Calculations on hexagonal Ni-Co compound Ni3Co in P63/mmc with HSE12s (remark: doubtful: the cell isn't fully relaxed) yield a theoretical energy gap of 0.00 eV.